Formula & Symmetry & Theory & Remark & Site-resolved spin magnetic moment of Er [μ_B] & measured \\
\hline
Er & P63/mmc & vdW-DF3-opt2 & 4f moments left out & 0.00 & ordered moment 9 μB (hcp, for Er, neutron diffraction) \\